[DFT (r2SCAN)] BaTiO3 (P4mm), tetragonal perovskite structure, in shear on (001) along [010], other stresses relaxed (remark: in r2SCAN the structure is unstable, or nearly so, even before it's strained): distance between the Ti-O neighbours that the load stretches most (at 10.5% shear strain) = 2.211 Å, distance between the Ti-O neighbours that the load stretches most (at 12.2% shear strain) = 2.198 Å, distance between the Ti-O neighbours that the load stretches most (at 13.1% shear strain) = 2.190 Å, distance between the Ti-O neighbours that the load stretches most (at 14% shear strain) = 2.182 Å, distance between the Ti-O neighbours that the load stretches most (at 15.8% shear strain) = 2.162 Å, distance between the Ti-O neighbours that the load stretches most (at 17.5% shear strain) = 2.144 Å